First-principles data

Q: What does r2SCAN+rVV10 give for a free-standing (011) film of 8 cation layers cut from polar orthorhombic (Pca21) Hf0.5Zr0.5O2 (polar axis c, Hf and Zr in alternate planes, 1×2 cell, with 3 × (OH⁻ added on the positive face and H⁺ added on the negative face) per 75 Å² cell) (remark: not checked against measurements; includes the effect of the field from its faces' net charge; it may have no barrier to the lower form; only metastable)?
A: The excess stress per face along the cell's 5.25 Å edge (positive if tensile) is -0.77 N/m, the excess stress per face perpendicular to the cell's 5.25 Å edge (positive if tensile) is 4.04 N/m and the magnitude of the shear excess stress per face along the cell's 5.25 Å edge is 0.10 N/m.